Computed values

* InCoMn2 [F-43m, cubic], neutral antisite In on the Mn sublattice (next to 4 Co and 4 Mn), 32-site supercell: DFT-PBEsol (remark: doubtful) density of states within about 0.4 eV of the Fermi level 0.831 states/eV per atom, spin polarisation near the Fermi level 19.08 %, net spin moment of the cell 11.03 μB, largest spin moment on one atom 3.098 μB
* Ti2CaO4 [Cmcm, orthorhombic], Al-on-Ti substitution, 1 out of 12: DFT (LDA) density of states within about 0.4 eV of the Fermi level 0.406 states/eV per atom
* Cu3Sr2O5 [Cmmm, orthorhombic], Lu-on-Sr substitution, 1 out of 8: DFT (r2SCAN) density of states within about 0.4 eV of the Fermi level 0.249 states/eV per atom
* AlCo7 [Fm-3m, cubic], Rh-on-Co substitution (next to 12 Co), 1 out of 28: HISS density of states within about 0.4 eV of the Fermi level 0.248 states/eV per atom, spin polarisation near the Fermi level -3.36 %, net spin moment of the cell 44.39 μB, largest spin moment on one atom 1.827 μB
* ZrCo6Si4 [P-6m2, hexagonal]: DFT (LDA) density of states within about 0.4 eV of the Fermi level 0.656 states/eV per atom
* Hf4S3Se4Te [P3m1, trigonal], Zr-on-Hf substitution (site 2 of 4), 25% Zr doping: HSE06+D3(BJ) density of states within about 0.4 eV of the Fermi level 0.150 states/eV per atom
* 1T-VS2 [P-3m1], W substituting for V, 1 in 9: HSE06+D3(BJ) density of states within about 0.4 eV of the Fermi level 0.292 states/eV per atom, spin polarisation near the Fermi level 55.71 %, net spin moment of the cell 6.008 μB, largest spin moment on one atom 1.211 μB
* Mn2ZnGa9 [Cm], close pair: hybrid DFT (HSE06) density of states within about 0.4 eV of the Fermi level 0.347 states/eV per atom, spin polarisation near the Fermi level -32.20 %, net spin moment of the cell 12.4 μB, largest spin moment on one atom 3.372 μB
* Sr5Ge2Sb [Fmmm, orthorhombic], neutral antisite Sb on the Ge sublattice, 32-site supercell: DFT-PBEsol density of states within about 0.4 eV of the Fermi level 0.384 states/eV per atom
* Pd3Pt2 [I4/mmm, tetragonal], neutral Pt vacancy, 25-site supercell: optB88-vdW density of states within about 0.4 eV of the Fermi level 1.639 states/eV per atom
* Sn2Rh2Sr [P4/nmm, tetragonal], neutral Sr vacancy, 30-site supercell: r²SCAN+D3(BJ) density of states within about 0.4 eV of the Fermi level 0.504 states/eV per atom
* Sr2Pd4GeAs3 [P-4m2], neutral As vacancy (4-fold site), 30-atom cell: hybrid DFT (HSE06) density of states within about 0.4 eV of the Fermi level 0.417 states/eV per atom
* Ta4SiSe8 [F-43m, cubic], Sb-on-Si substitution, 1 out of 4: DFT (r2SCAN) density of states within about 0.4 eV of the Fermi level 0.521 states/eV per atom
* Y4La [R-3m, rhombohedral]: HSE12s density of states within about 0.4 eV of the Fermi level 1.409 states/eV per atom
* Ir9HfSc2 [P4/mmm, tetragonal], neutral N in an interstitial position, 24-site supercell: DFT (r2SCAN) density of states within about 0.4 eV of the Fermi level 0.661 states/eV per atom
* Al2Cu3Ag2 [R3m, rhombohedral], neutral C in an interstitial position, 28-site supercell: r²SCAN+D3(BJ)-ATM density of states within about 0.4 eV of the Fermi level 0.289 states/eV per atom
* Zr3MoHf2Ta2C4N4 [C2/m]: DFT-PBEsol density of states within about 0.4 eV of the Fermi level 0.315 states/eV per atom, highest zone-centre vibration of the computed cell 663.4 cm⁻¹
* Al2Mn4TiTa [P4/mmm, tetragonal]: DFT (r2SCAN) (remark: doubtful) density of states within about 0.4 eV of the Fermi level 0.680 states/eV per atom, spin polarisation near the Fermi level -16.78 %, largest spin moment on one atom 3.094 μB, energy of mixing from TiMn2Al and TaMn2Al in the Fm-3m structure -2.157 meV/atom
* Al3Pu [Pm-3m, cubic], neutral antisite Pu on the Al sublattice, 32-site supercell: hybrid DFT (HSE06) (remark: not the ground state) density of states within about 0.4 eV of the Fermi level 0.391 states/eV per atom, spin polarisation near the Fermi level 7.39 %, net spin moment of the cell 47.16 μB, largest spin moment on one atom 5.147 μB
* RhLaP [I41md, tetragonal], Sr-on-La substitution, 1 out of 10: DFT (r2SCAN) density of states within about 0.4 eV of the Fermi level 0.547 states/eV per atom
* RuMoTi2 [P4/mmm, tetragonal], neutral Ru vacancy, 32-site supercell: DFT-PBEsol density of states within about 0.4 eV of the Fermi level 0.939 states/eV per atom
* AlGa3Ir4Ca2 [P-4m2, tetragonal]: r²SCAN+SOC density of states within about 0.4 eV of the Fermi level 0.396 states/eV per atom
* CuAu8Ge2 [C2/m, monoclinic]: hybrid DFT (HSE06) density of states within about 0.4 eV of the Fermi level 0.252 states/eV per atom
* Ti4InN [P21/m], Cd substituting for In, 1 in 4: DFT (r2SCAN) density of states within about 0.4 eV of the Fermi level 0.824 states/eV per atom